Simulation summary

formula & symmetry & system & theory & remark & result \\
\hline
MnPd & P-6m2 & - & RPBE & not the ground state & magnetic moment per atom 2.20 μB/atom \\
TaScAl$_{2}$O$_{7}$ & Cmmm & - & HSEsol & - & calculated smallest direct gap 3.606 eV \\
In3Cu5O4 & C2 & +1% biaxial strain in the (001) plane & DFT (r2SCAN) & - & atomic volume 16.6 Å³/atom \\
ZnSn$_{3}$O$_{4}$ & P4mm & - & DFT (LDA) & - & formation energy per atom -1.54 eV/atom \\